Simulation summary

HSE06 on r2SCAN geometries predicts that an O atom (bonded to 1 In and 2 Zn; 3.90 Å from the defect) at an O vacancy holding two H (charge 0; as two H on metals; the missing O was bonded to 2 Ga and 1 Zn; nearest metals Ga at 1.8 Å, Ga at 2.4 Å, Zn at 2.6 Å, Ga at 3.0 Å and Ga at 3.6 Å) in amorphous In-Ga-Zn oxide (In:Ga:Zn = 1:4:1) (remark: such values missed their lab check; a learned potential made the glass; includes a lasting rearrangement of the glass) has a ¹⁷O NMR quadrupolar coupling parameter C_Q of 4.37 MHz.